Relaxed structures from a DFT study of an adlayer of NH on Al/Cu-terminated η2-CuAl(001) (axes b < c < a)

They can include metastable forms and reference structures, such as a clean host or a free molecule. Learned potentials proposed many of the starting structures, and made any amorphous part.

A slab (Al60Cu55H15N15), relaxed in rev-vdW-DF2 with the first 80 atoms held:
145
Lattice="11.861 0 0 -5.7262 10.3872 0 0 0 27.5" pbc="T T F"
Al 3.222 1.439 6
Cu 5.719 1.651 6.026
Al -0.295 3.516 6
Cu 2.202 3.728 6.026
Al 8.048 5.594 6
Cu -1.315 5.806 6.026
Al 4.531 7.671 6
Cu 7.028 7.883 6.026
Al 1.013 9.749 6
Cu 3.511 9.961 6.026
Al 8.217 1.863 6.053
Al 4.699 3.94 6.053
Al 1.182 6.018 6.053
Al -2.335 8.095 6.053
Al 6.008 10.173 6.053
Cu 1.074 1.818 7.314
Cu 9.417 3.895 7.314
Cu 5.9 5.973 7.314
Cu 2.382 8.05 7.314
Cu -1.135 10.128 7.314
Cu 10.333 1.429 7.399
Cu 6.815 3.507 7.399
Cu 3.298 5.584 7.399
Cu -0.219 7.662 7.399
Cu -3.737 9.739 7.399
Al 5.745 1.694 8.638
Al 2.228 3.772 8.638
Al -1.29 5.849 8.638
Al 7.054 7.926 8.638
Al 3.536 10.004 8.638
Al 2.954 0.985 8.86
Al -0.563 3.063 8.86
Al 7.78 5.14 8.86
Al 4.263 7.217 8.86
Al 0.745 9.295 8.86
Al 0.163 0.276 9.083
Al 8.507 2.353 9.083
Al 4.989 4.431 9.083
Al 1.472 6.508 9.083
Al -2.046 8.586 9.083
Cu 7.436 0.541 10.321
Cu 3.919 2.618 10.321
Cu 0.401 4.696 10.321
Cu -3.116 6.773 10.321
Cu 5.227 8.851 10.321
Cu 4.834 0.152 10.406
Cu 1.317 2.229 10.406
Cu -2.201 4.307 10.406
Cu 6.143 6.384 10.406
Cu 2.625 8.462 10.406
Al 9.552 0.107 11.668
Cu 0.189 0.319 11.694
Al 2.686 0.531 11.72
Al 6.035 2.185 11.668
Cu 8.532 2.397 11.694
Al -0.832 2.608 11.72
Al 2.517 4.262 11.668
Cu 5.015 4.474 11.694
Al 7.512 4.686 11.72
Al -1 6.34 11.668
Cu 1.497 6.551 11.694
Al 3.995 6.763 11.72
Al -4.518 8.417 11.668
Cu -2.02 8.629 11.694
Al 0.477 8.841 11.72
Cu 7.404 0.486 12.982
Cu 3.886 2.564 12.982
Cu 0.369 4.641 12.982
Cu -3.148 6.718 12.982
Cu 5.195 8.796 12.982
Cu 4.802 0.097 13.067
Cu 1.284 2.175 13.067
Cu -2.233 4.252 13.067
Cu 6.111 6.33 13.067
Cu 2.593 8.407 13.067
Al 0.214 0.362 14.305
Al 8.557 2.44 14.305
Al 5.04 4.517 14.305
Al 1.523 6.595 14.305
Al -1.995 8.672 14.305
Al 7.105 8.044 14.366
Al 2.299 3.882 14.462
Al -1.292 5.874 14.536
Al 3.597 10.038 14.489
Al 2.908 0.958 14.676
Al 5.639 1.63 14.711
Al -0.477 3.006 14.712
Al 7.683 5.184 14.782
Al 4.306 7.235 14.848
Al 0.791 9.225 14.872
Cu 0.516 4.952 15.816
Cu -2.989 7.08 15.8
Cu 7.613 0.843 15.875
Cu 10.171 1.306 15.991
Cu 4.097 3.026 15.954
Cu 5.503 9.154 15.957
Cu 6.785 3.277 16.101
Cu 9.57 4.071 16.12
Cu 3.038 5.496 16.114
Cu -3.862 9.481 16.053
Cu -0.278 7.401 16.158
Cu 1.687 3.002 16.661
Cu 3.196 9.43 16.825
Al 6.699 7.205 16.889
Cu 3.451 0.832 17.048
Cu 0.615 9.728 17.399
Al 0.367 0.422 17.699
H -2.1 6.685 17.747
N 1.794 1.553 17.916
N 10.557 1.424 17.957
N -1.107 6.796 18.024
N 3.007 6.185 18.111
N 5.063 0.626 18.204
H -0.76 2.266 18.218
N 7.053 3.048 18.178
N -2.189 4.114 18.215
Al -0.556 5.007 18.162
H 4.019 6.344 18.235
Al 5.289 2.468 18.289
H 7.067 4.055 18.403
H 8.99 4.852 18.442
Al 8.841 2.467 18.612
Al 2.27 7.834 18.558
H 4.584 8.304 18.645
Al 2.632 4.448 18.655
N 6.714 7.12 18.709
N 3.756 8.918 18.722
H 2.077 1.802 18.873
H 4.679 0.352 19.123
Al -1.027 8.222 19.133
N 4.078 3.484 19.25
N 0.867 4.44 19.16
H 6.676 6.254 19.252
Al -4.33 8.631 19.314
Al 10.134 0.136 19.393
N 0.761 8.53 19.362
N -5.539 10.051 19.564
H 0.586 3.682 19.794
N -2.593 8.783 19.88
H 1.055 9.313 19.96
H 0.648 0.4 20.122
N 8.987 1.355 20.072
H 4.515 3.932 20.066
H -2.488 9.541 20.565
H 8.336 1.3 20.852

A slab (Al60Cu55H15N15), relaxed in rev-vdW-DF2 with the first 80 atoms held:
145
Lattice="11.861 0 0 -5.7262 10.3872 0 0 0 27.5" pbc="T T F"
Al 3.222 1.439 6
Cu 5.719 1.651 6.026
Al -0.295 3.516 6
Cu 2.202 3.728 6.026
Al 8.048 5.594 6
Cu -1.315 5.806 6.026
Al 4.531 7.671 6
Cu 7.028 7.883 6.026
Al 1.013 9.749 6
Cu 3.511 9.961 6.026
Al 8.217 1.863 6.053
Al 4.699 3.94 6.053
Al 1.182 6.018 6.053
Al -2.335 8.095 6.053
Al 6.008 10.173 6.053
Cu 1.074 1.818 7.314
Cu 9.417 3.895 7.314
Cu 5.9 5.973 7.314
Cu 2.382 8.05 7.314
Cu -1.135 10.128 7.314
Cu 10.333 1.429 7.399
Cu 6.815 3.507 7.399
Cu 3.298 5.584 7.399
Cu -0.219 7.662 7.399
Cu -3.737 9.739 7.399
Al 5.745 1.694 8.638
Al 2.228 3.772 8.638
Al -1.29 5.849 8.638
Al 7.054 7.926 8.638
Al 3.536 10.004 8.638
Al 2.954 0.985 8.86
Al -0.563 3.063 8.86
Al 7.78 5.14 8.86
Al 4.263 7.217 8.86
Al 0.745 9.295 8.86
Al 0.163 0.276 9.083
Al 8.507 2.353 9.083
Al 4.989 4.431 9.083
Al 1.472 6.508 9.083
Al -2.046 8.586 9.083
Cu 7.436 0.541 10.321
Cu 3.919 2.618 10.321
Cu 0.401 4.696 10.321
Cu -3.116 6.773 10.321
Cu 5.227 8.851 10.321
Cu 4.834 0.152 10.406
Cu 1.317 2.229 10.406
Cu -2.201 4.307 10.406
Cu 6.143 6.384 10.406
Cu 2.625 8.462 10.406
Al 9.552 0.107 11.668
Cu 0.189 0.319 11.694
Al 2.686 0.531 11.72
Al 6.035 2.185 11.668
Cu 8.532 2.397 11.694
Al -0.832 2.608 11.72
Al 2.517 4.262 11.668
Cu 5.015 4.474 11.694
Al 7.512 4.686 11.72
Al -1 6.34 11.668
Cu 1.497 6.551 11.694
Al 3.995 6.763 11.72
Al -4.518 8.417 11.668
Cu -2.02 8.629 11.694
Al 0.477 8.841 11.72
Cu 7.404 0.486 12.982
Cu 3.886 2.564 12.982
Cu 0.369 4.641 12.982
Cu -3.148 6.718 12.982
Cu 5.195 8.796 12.982
Cu 4.802 0.097 13.067
Cu 1.284 2.175 13.067
Cu -2.233 4.252 13.067
Cu 6.111 6.33 13.067
Cu 2.593 8.407 13.067
Al 0.214 0.362 14.305
Al 8.557 2.44 14.305
Al 5.04 4.517 14.305
Al 1.523 6.595 14.305
Al -1.995 8.672 14.305
Al -1.312 5.905 14.517
Al 3.611 10.116 14.463
Al 5.78 1.64 14.645
Al -0.637 3.042 14.606
Al 2.966 0.919 14.654
Al 2.075 3.684 14.742
Al 4.266 7.19 14.715
Al 7.053 7.829 14.713
Al 0.794 9.332 14.7
Al 7.774 5.109 14.788
Cu 4.07 2.909 15.803
Cu 5.373 9.146 15.849
Cu 0.457 5.137 15.873
Cu -0.176 7.551 15.912
Cu 7.756 0.896 16.006
Cu -2.829 7.077 16.041
Cu 10.399 1.229 16.061
Cu 3.046 5.508 16.073
Cu -3.818 9.581 16.064
Cu 6.568 3.334 16.189
Cu 2.931 8.627 16.344
Cu 2.025 1.778 16.722
Cu -0.226 3.111 16.94
Cu 7.631 5.355 17.239
Cu 0.581 9.608 17.176
Al 4.929 4.941 17.558
Al -1.292 5.184 17.849
N 7.897 0.452 17.943
N -2.028 6.886 17.909
Al 6.604 8.245 17.859
Al 4.918 2.063 18.002
N 2.393 5.623 18.079
Al 1.535 7.297 18.119
N -3.526 9.051 18.09
Al 8.544 2.349 18.218
N 9.018 4.194 18.238
N 6.05 6.392 18.23
Al -1.617 8.761 18.191
N 6.653 2.759 18.348
N 4.678 0.26 18.371
N 3.12 8.26 18.416
Al -0.238 1.159 18.473
Al 1.958 3.795 18.496
H -2.844 6.807 18.541
H 3.921 7.618 18.483
H 7.168 0.644 18.648
H -3.743 9.939 18.554
Al 3.727 9.999 18.602
N 1.515 1.899 18.71
N 0.081 4.205 18.701
N 3.998 3.614 18.756
H 3.142 5.824 18.763
N 5.652 9.634 18.806
H 6.569 3.622 18.905
N 0.145 8.251 18.888
H 2.268 1.321 19.115
H 8.859 4.427 19.238
H 6.181 6.237 19.246
H 5.197 0.176 19.264
N 9.898 1.435 19.353
H -0.377 3.62 19.416
H 0.562 8.838 19.629
H 4.259 3.668 19.757
H 5.791 9.496 19.826
H 9.901 1.604 20.369

A slab (Al60Cu55H16N16), relaxed in rev-vdW-DF2 with the first 80 atoms held:
147
Lattice="11.861 0 0 -5.7262 10.3872 0 0 0 27.5" pbc="T T F"
Al 3.222 1.439 6
Cu 5.719 1.651 6.026
Al -0.295 3.516 6
Cu 2.202 3.728 6.026
Al 8.048 5.594 6
Cu -1.315 5.806 6.026
Al 4.531 7.671 6
Cu 7.028 7.883 6.026
Al 1.013 9.749 6
Cu 3.511 9.961 6.026
Al 8.217 1.863 6.053
Al 4.699 3.94 6.053
Al 1.182 6.018 6.053
Al -2.335 8.095 6.053
Al 6.008 10.173 6.053
Cu 1.074 1.818 7.314
Cu 9.417 3.895 7.314
Cu 5.9 5.973 7.314
Cu 2.382 8.05 7.314
Cu -1.135 10.128 7.314
Cu 10.333 1.429 7.399
Cu 6.815 3.507 7.399
Cu 3.298 5.584 7.399
Cu -0.219 7.662 7.399
Cu -3.737 9.739 7.399
Al 5.745 1.694 8.638
Al 2.228 3.772 8.638
Al -1.29 5.849 8.638
Al 7.054 7.926 8.638
Al 3.536 10.004 8.638
Al 2.954 0.985 8.86
Al -0.563 3.063 8.86
Al 7.78 5.14 8.86
Al 4.263 7.217 8.86
Al 0.745 9.295 8.86
Al 0.163 0.276 9.083
Al 8.507 2.353 9.083
Al 4.989 4.431 9.083
Al 1.472 6.508 9.083
Al -2.046 8.586 9.083
Cu 7.436 0.541 10.321
Cu 3.919 2.618 10.321
Cu 0.401 4.696 10.321
Cu -3.116 6.773 10.321
Cu 5.227 8.851 10.321
Cu 4.834 0.152 10.406
Cu 1.317 2.229 10.406
Cu -2.201 4.307 10.406
Cu 6.143 6.384 10.406
Cu 2.625 8.462 10.406
Al 9.552 0.107 11.668
Cu 0.189 0.319 11.694
Al 2.686 0.531 11.72
Al 6.035 2.185 11.668
Cu 8.532 2.397 11.694
Al -0.832 2.608 11.72
Al 2.517 4.262 11.668
Cu 5.015 4.474 11.694
Al 7.512 4.686 11.72
Al -1 6.34 11.668
Cu 1.497 6.551 11.694
Al 3.995 6.763 11.72
Al -4.518 8.417 11.668
Cu -2.02 8.629 11.694
Al 0.477 8.841 11.72
Cu 7.404 0.486 12.982
Cu 3.886 2.564 12.982
Cu 0.369 4.641 12.982
Cu -3.148 6.718 12.982
Cu 5.195 8.796 12.982
Cu 4.802 0.097 13.067
Cu 1.284 2.175 13.067
Cu -2.233 4.252 13.067
Cu 6.111 6.33 13.067
Cu 2.593 8.407 13.067
Al 0.214 0.362 14.305
Al 8.557 2.44 14.305
Al 5.04 4.517 14.305
Al 1.523 6.595 14.305
Al -1.995 8.672 14.305
Al 3.612 10.068 14.448
Al 2.29 3.953 14.548
Al -1.413 5.943 14.557
Al 7.174 7.864 14.592
Al 2.934 0.975 14.691
Al 5.671 1.694 14.673
Al -0.47 2.976 14.663
Al 7.753 5.21 14.82
Al 4.23 7.245 14.776
Al 0.811 9.336 14.782
Cu 0.363 4.892 15.794
Cu 7.576 0.909 15.908
Cu 10.129 1.318 15.942
Cu -0.205 7.542 15.935
Cu 5.497 9.077 15.941
Cu 4.046 2.952 15.953
Cu -3.884 9.559 16.015
Cu 9.62 4.004 16.075
Cu 6.637 3.439 16.162
Cu 3.628 5.411 16.35
Cu -2.747 7.188 16.374
Cu 1.576 2.841 16.589
Cu 2.961 9.23 16.6
Al 6.106 6.465 16.743
Cu 3.332 0.833 17.15
H 1.408 5.855 17.105
N 0.519 6.334 17.346
Cu 0.324 9.831 17.255
Al 0.081 0.365 17.695
N 10.294 1.341 17.909
N 1.569 1.412 17.894
N 9.6 4.012 18.113
N 4.978 0.762 18.232
N 6.879 3.18 18.215
H 8.864 4.723 18.188
H -1.05 2.168 18.265
Al -0.753 5.206 18.318
N 2.957 6.001 18.304
N -1.996 6.671 18.291
Al 5.112 2.601 18.377
Al 1.728 7.518 18.381
H 6.946 4.168 18.507
N 6.5 6.818 18.51
H 4.026 8.129 18.464
N 3.205 8.752 18.503
Al 8.638 2.45 18.563
H 3.877 6.19 18.722
H -2.902 6.442 18.724
H 1.825 1.703 18.848
Al 2.396 4.375 18.99
Al -1.524 8.277 18.978
N 0.298 8.535 19.095
Al 7.106 8.453 19.058
H 4.714 0.414 19.168
H 6.152 6.178 19.233
Al 3.957 10.331 19.183
N 0.593 4.353 19.315
N 5.85 9.8 19.411
N 3.837 3.373 19.481
N -3.084 8.94 19.642
H 0.626 9.29 19.708
N 8.65 1.226 19.935
H 0.255 3.585 19.906
H 0.118 0.027 20.137
H -3.101 9.878 20.055
H 3.846 2.987 20.432
H 7.942 1.155 20.663
